Calculated properties

Be + Cu system (two neutral atoms in free space), lowest electronic state found, relative to the separated-atom limit by scalar-relativistic LDA (remark: not checked against measurements) -> interaction energy ΔE_int at 0.8 Å 46.42 eV, interaction energy ΔE_int at 0.9 Å 27.75 eV, interaction energy ΔE_int at 1 Å 16.87 eV, interaction energy ΔE_int at 1.1 Å 10.23 eV, interaction energy ΔE_int at 1.2 Å 5.935 eV, interaction energy ΔE_int at 1.3 Å 3.047 eV
nickel monosilicide [#62], nitrogen at an interstitial site (N_i) by r²SCAN (remark: not checked against measurements) -> formation energy relative to the most stable N site in the extreme Ni-rich limit, where a native defect has zero formation energy 0.00 eV, formation energy relative to the most stable N site in the extreme Si-rich limit, where a native defect has zero formation energy 1.81 eV, defect formation energy relative to the lowest-energy N site, with chemical potentials halfway between their extremes 0.76 eV
amorphous-phase Ga2O3, Ga atom (bonded to 5 O; 3.26 Å from the defect) at interstitial H (charge +1; as a hydroxyl; nearest metals Ga at 2.3 Å, Ga at 2.4 Å, Ga at 2.5 Å, Ga at 2.7 Å and Ga at 3.1 Å) by HSE06 on r²SCAN geometries (remark: such values missed their lab check; a learned potential made the glass) -> ⁷¹Ga NMR quadrupolar coupling parameter C_Q -7.4 MHz
Ir_n (n = 6) on an α-cristobalite SiO2(101) slab carrying 4.9 surface Si-CH3 units per nm², minimum-energy configuration found, non-reacted with the surface by rev-vdW-DF2 (remark: the same calculation in r2SCAN+rVV10 missed its lab check; rests on an intact structure that is metastable against reacting with the surface) -> Eb = [n E_adatom/slab − E_cluster/slab − (n − 1) E_slab]/n 3.99 eV, binding energy of one atom to the rest of the adsorbed cluster, relative to an isolated adatom (positive if bound) 5.30 eV, E_form per atom (vs. bulk metal) 3.26 eV, average energy per atom needed to remove all atoms of the cluster from the surface to vacuum as free atoms 4.45 eV, energy required to break up into separate 4- and 2-atom clusters on the surface 4.53 eV, energy required to break up into separate 3- and 3-atom clusters on the surface 5.20 eV
wurtzite ZnO [P63mc], Au on Zn's site, charge -1, Au relaxed off the site by GGA-PBEsol -> shortest Au–O distance among the neighbors of Au and of its initial site 2.05 Å, radial force constant for the shortest Au–O contact (counting O atoms neighbouring Au or its unrelaxed site) 11.6 eV/Å², interatomic distance from Au to its 2nd nearest O among the neighbours of Au and of its original site 2.06 Å, Au–O bond-stretching force constant k (2nd closest O among the neighbours of Au and of its original site) 10.7 eV/Å², shortest Au–Zn distance among the neighbors of Au and of its initial site 2.57 Å, radial force constant for the shortest Au–Zn contact (counting Zn atoms neighbouring Au or its unrelaxed site) 4.5 eV/Å²
a 5-atom Al cluster on bare GaN(10-10), lowest form found, unreacted with the surface by r²SCAN+rVV10 (remark: this method missed its lab check; the program warned about an electronic state) -> binding energy of one atom to the rest of the adsorbed cluster, relative to an isolated adatom (positive if bound) 0.87 eV
4H-silicon carbide, palladium-for-silicon substitution (Pd_Si), substitution at the 2b Wyckoff site, 4-fold coordinated by carbon, mean distance 1.89 Å, chemical potentials set to those of the pure elements by HSE06 (remark: a hybrid suits this metal reservoir poorly; not checked against measurements) -> defect formation energy at the valence band maximum (q = -2) 9.73 eV
W (110), bare, reaction [C2H5O]* + Mo(PhEt)2 → [C2H5O]Mo(PhEt)* + PhEt (Mo(PhEt)2 = bis(ethylbenzene)molybdenum) at a full inhibitor layer of ethanol (bound by EtOH → C2H5O* + ½ H2; 6.7 per nm²), less one molecule per cell,, lateral cell area 1.48 nm², under 10 Pa of gas by transition-state theory on optB88-vdW//r²SCAN+rVV10 (remark: not checked against measurements; from a constrained structure, not a true saddle; the reference layer relaxed to a lower form; with estimated vibrations) -> log10 k_fwd (k_fwd in s⁻¹, adsorbed reactant) at 250 °C -14.4